Simulation summary

Task: estimate the PBE result for substitutional Y on the Hf site in NbHfC2 in P4/mmm, No. 123 (substituted fraction x = 1/8).
Answer: density of states N(E) averaged over approximately EF ± 0.4 eV 0.273 states/eV per atom

Task: estimate the LDA result for MoWN(11-20) in R3m, No. 160 (film 4.3 angstroms in thickness).
Answer: density of states N(E) averaged over approximately EF ± 0.2 eV 0.805 states/eV per atom

Q: What does r2SCAN give for a neutral Ir monovacancy in CuIr in R-3m, No. 166 (32-atom supercell)?
A: The density of states N(E) averaged over approximately EF ± 0.4 eV is 0.947 states/eV per atom.

Task: estimate the LDA result for Bi substituting for Ge in rhombohedral CsGeBr3 in R3m (1 in 7) (remark: doubtful: it includes the strain energy of another functional's geometry).
Answer: ΔE_sub 1.00 eV